First-principles data

Calculations on Er2CuGe6 (Amm2) with r2SCAN meta-GGA yield a real part ε1 of the complex permittivity for 633 nm light of -5.4 and an imaginary permittivity ε″ at 633 nm of 24. With r2SCAN meta-GGA, we obtain for AgGa8Al6 (P-3) a real part ε1 of the complex permittivity for 633 nm light of -33 and an imaginary permittivity ε″ at 633 nm of 29. Calculations on Mn2Ni3P (R-3m) with r2SCAN meta-GGA yield a real part ε1 of the complex permittivity for 633 nm light of 2.4 and an imaginary permittivity ε″ at 633 nm of 24. Calculations on Pt2ZrGe (Cmcm) with r2SCAN meta-GGA yield a real part ε1 of the complex permittivity for 633 nm light of 12 and an imaginary permittivity ε″ at 633 nm of 25. Calculations on ZrGe (Pnma) with r2SCAN meta-GGA yield a real part ε1 of the complex permittivity for 633 nm light of 2.0 and an imaginary permittivity ε″ at 633 nm of 18. With r2SCAN meta-GGA, we obtain for InGa8Al2 (C2/m) a real part ε1 of the complex permittivity for 633 nm light of -31 and an imaginary permittivity ε″ at 633 nm of 37. Calculations on NpCo2 (R3m) with r2SCAN meta-GGA yield a real part ε1 of the complex permittivity for 633 nm light of 2.9 and an imaginary permittivity ε″ at 633 nm of 32. With r2SCAN meta-GGA, we obtain for LaZn2Al3 (P6/mmm) a real part ε1 of the complex permittivity for 633 nm light of -6.9 and an imaginary permittivity ε″ at 633 nm of 24. Calculations on Rh2ZrGa (I4/mmm) with r2SCAN meta-GGA yield a real part ε1 of the complex permittivity for 633 nm light of 13 and an imaginary permittivity ε″ at 633 nm of 19. Calculations on La2NiSb4 (P-4m2) with r²SCAN+rVV10 yield a real part ε1 of the complex permittivity for 633 nm light of -0.51 and an imaginary permittivity ε″ at 633 nm of 7.9. Calculations on LuCuSi (P63/mmc) with r2SCAN meta-GGA yield a real part ε1 of the complex permittivity for 633 nm light of -10 and an imaginary permittivity ε″ at 633 nm of 21. With r2SCAN meta-GGA, we obtain for RhPtP (F-43m) a real part ε1 of the complex permittivity for 633 nm light of 2.5 and an imaginary permittivity ε″ at 633 nm of 19. With r2SCAN meta-GGA, we obtain for MoRh6Ir2 (C2/m) a real part ε1 of the complex permittivity for 633 nm light of -28 and an imaginary permittivity ε″ at 633 nm of 42. Calculations on Ti2TaRh (P4/mmm) with r2SCAN meta-GGA yield a real part ε1 of the complex permittivity for 633 nm light of -3.2 and an imaginary permittivity ε″ at 633 nm of 21. With r2SCAN meta-GGA, we obtain for Sc5CoRu4 (P4/mmm) a real part ε1 of the complex permittivity for 633 nm light of 3.8 and an imaginary permittivity ε″ at 633 nm of 9.2. Calculations on Ba3In2Si3 (Cmcm) with r2SCAN meta-GGA yield a real part ε1 of the complex permittivity for 633 nm light of 13 and an imaginary permittivity ε″ at 633 nm of 20. With r2SCAN meta-GGA, we obtain for YPt6B2 (P6/mmm) a real part ε1 of the complex permittivity for 633 nm light of 1.5 and an imaginary permittivity ε″ at 633 nm of 17. Calculations on ScNiPtAl (F-43m) with r2SCAN meta-GGA yield a real part ε1 of the complex permittivity for 633 nm light of -4.1 and an imaginary permittivity ε″ at 633 nm of 11. Calculations on Cu6SnGe (P-6m2) with r2SCAN meta-GGA yield a real part ε1 of the complex permittivity for 633 nm light of -11 and an imaginary permittivity ε″ at 633 nm of 28. Calculations on HfTi3Fe4 (P4/mmm) with r2SCAN meta-GGA yield a real part ε1 of the complex permittivity for 633 nm light of 22 and an imaginary permittivity ε″ at 633 nm of 35. Calculations on AgZn6Ga (R-3) with r2SCAN meta-GGA yield a real part ε1 of the complex permittivity for 633 nm light of -35 and an imaginary permittivity ε″ at 633 nm of 40. Calculations on Y3AlC (Pm-3m) with r2SCAN meta-GGA yield a real part ε1 of the complex permittivity for 633 nm light of 12 and an imaginary permittivity ε″ at 633 nm of 15. Calculations on Mg2Ni2PtZn5 (P4/mbm) with r2SCAN meta-GGA yield a real part ε1 of the complex permittivity for 633 nm light of -6.3 and an imaginary permittivity ε″ at 633 nm of 19. With r2SCAN meta-GGA, we obtain for Sc2TiZn (P4/mmm) a real part ε1 of the complex permittivity for 633 nm light of -0.82 and an imaginary permittivity ε″ at 633 nm of 16.